Calculated properties

Formula & Space group & experimental value & Functional & Result \\
\hline
Ni$_2$Fe$_3$Te$_4$ & C2/m & - & r²SCAN & D$_{calc}$ 7.51 g/cm³; energy above the lowest-energy combination of other phases 77 meV atom⁻¹; crystal binding energy relative to isolated atoms 3.68 eV atom⁻¹; Fermi-level density of states 0.41 per eV per atom \\
Zr$_3$CoSi$_3$ & C2/m & - & r²SCAN & D$_{calc}$ 6.00 g/cm³; energy above the lowest-energy combination of other phases -2 meV atom⁻¹; crystal binding energy relative to isolated atoms 6.04 eV atom⁻¹; Fermi-level density of states 0.37 per eV per atom \\
Ba$_2$PdO$_3$ & Immm & - & r2SCAN+rVV10 & D$_{calc}$ 6.87 g/cm³; energy above the lowest-energy combination of other phases -67 meV atom⁻¹; crystal binding energy relative to isolated atoms 5.15 eV atom⁻¹ \\
Ti$_4$Au$_6$N$_3$ & R-3m & - & r²SCAN & D$_{calc}$ 13.08 g/cm³; energy above the lowest-energy combination of other phases 23 meV atom⁻¹; crystal binding energy relative to isolated atoms 5.12 eV atom⁻¹; Fermi-level density of states 0.38 per eV per atom \\
Bi$_2$Mg$_7$O$_{10}$ & P2$_1$ & - & r2SCAN+U & D$_{calc}$ 5.75 g/cm³; energy above the lowest-energy combination of other phases 41 meV atom⁻¹ \\
Ti$_3$Ir$_2$O$_{10}$ & Pmma & - & r²SCAN & D$_{calc}$ 7.24 g/cm³; energy above the lowest-energy combination of other phases 28 meV atom⁻¹; crystal binding energy relative to isolated atoms 6.13 eV atom⁻¹; Fermi-level density of states 0.20 per eV per atom \\
Li$_3$Ag$_2$AuGa$_6$O$_{12}$ & P-31m & - & r²SCAN & D$_{calc}$ 6.97 g/cm³; energy above the lowest-energy combination of other phases 20 meV atom⁻¹; crystal binding energy relative to isolated atoms 4.50 eV atom⁻¹ \\
Ag$_2$CuAsO$_4$ & P1 & - & r²SCAN & D$_{calc}$ 6.44 g/cm³; energy above the lowest-energy combination of other phases 70 meV atom⁻¹; crystal binding energy relative to isolated atoms 3.72 eV atom⁻¹ \\
Ag7AuF4 & P3m1 & - & r²SCAN & D$_{calc}$ 9.54 g/cm³; energy above the lowest-energy combination of other phases 18 meV atom⁻¹; crystal binding energy relative to isolated atoms 3.05 eV atom⁻¹; Fermi-level density of states 0.11 per eV per atom \\
CdZnSn$_2$N$_4$ & Pmn2$_1$ & - & r²SCAN & D$_{calc}$ 6.76 g/cm³; energy above the lowest-energy combination of other phases 74 meV atom⁻¹; crystal binding energy relative to isolated atoms 3.50 eV atom⁻¹ \\
Ru$_4$Zn$_2$Si$_3$ & I4/mmm & - & r²SCAN & D$_{calc}$ 8.95 g/cm³; energy above the lowest-energy combination of other phases 26 meV atom⁻¹; crystal binding energy relative to isolated atoms 5.17 eV atom⁻¹; Fermi-level density of states 0.36 per eV per atom \\
Zn$_2$Ta$_2$O$_7$ & C2/m & - & r2SCAN+rVV10 & D$_{calc}$ 6.88 g/cm³; energy above the lowest-energy combination of other phases 124 meV atom⁻¹; crystal binding energy relative to isolated atoms 6.14 eV atom⁻¹ \\
ζ-V$_2$O$_5$ & C2/m & V2O5 (Pmmn): density 3.357 g/cm³ & r2SCAN+D4 & D$_{calc}$ 3.51 g/cm³ \\
Ba$_{16}$Ag$_{15}$Sb$_{15}$PH & Amm2 & - & r2SCANh & D$_{calc}$ 6.23 g/cm³; energy above the lowest-energy combination of other phases 10 meV atom⁻¹ \\
ZrSiTe & P4/nmm & density 6.309 g/cm³ (tetragonal, X-ray density from lattice parameters) & r2SCAN+rVV10 & D$_{calc}$ 6.12 g/cm³; crystal binding energy relative to isolated atoms 5.35 eV atom⁻¹; Fermi-level density of states 0.208 per eV per atom \\
Mg$_5$InBi$_4$ & P-3m1 & - & r2SCAN+rVV10 & D$_{calc}$ 6.22 g/cm³; energy above the lowest-energy combination of other phases 39 meV atom⁻¹; crystal binding energy relative to isolated atoms 2.42 eV atom⁻¹; Fermi-level density of states 0.24 per eV per atom \\
Fe$_2$CoNiPt$_2$ & Fdd2 & - & r²SCAN & D$_{calc}$ 13.27 g/cm³; energy above the lowest-energy combination of other phases 74 meV atom⁻¹; crystal binding energy relative to isolated atoms 5.21 eV atom⁻¹; Fermi-level density of states 0.61 per eV per atom \\
Ta$_2$Te$_3$ & C2/m & - & rev-vdW-DF2 & D$_{calc}$ 9.43 g/cm³; energy above the lowest-energy combination of other phases -9 meV atom⁻¹; Fermi-level density of states 0.48 per eV per atom \\
LiBa$_2$LuH$_4$O$_2$ & P4/mmm & - & r²SCAN & D$_{calc}$ 5.52 g/cm³; crystal binding energy relative to isolated atoms 4.11 eV atom⁻¹ \\
Li2MgHfO4 & P2/c & - & r²SCAN & D$_{calc}$ 5.86 g/cm³; energy above the lowest-energy combination of other phases 43 meV atom⁻¹; crystal binding energy relative to isolated atoms 5.78 eV atom⁻¹ \\
GaZr$_2$O$_4$(AsO$_4$) & I-4 & - & r²SCAN & D$_{calc}$ 5.96 g/cm³; energy above the lowest-energy combination of other phases 3 meV atom⁻¹; crystal binding energy relative to isolated atoms 6.02 eV atom⁻¹ \\
Al$_3$RhO$_6$ & R3 & - & r²SCAN & D$_{calc}$ 5.14 g/cm³; energy above the lowest-energy combination of other phases 51 meV atom⁻¹; crystal binding energy relative to isolated atoms 5.99 eV atom⁻¹ \\
CsTa18Nb4S4 & P4/mmm & - & r²SCAN & D$_{calc}$ 12.24 g/cm³; energy above the lowest-energy combination of other phases 54 meV atom⁻¹; crystal binding energy relative to isolated atoms 7.07 eV atom⁻¹; Fermi-level density of states 0.88 per eV per atom \\
Ir$_3$Si$_2$ & P-3m1 & Ir3Si2 (hexagonal, P63/mmc): density 15.22 g/cm³ & r²SCAN & D$_{calc}$ 14.90 g/cm³; crystal binding energy relative to isolated atoms 6.82 eV atom⁻¹; Fermi-level density of states 0.196 per eV per atom \\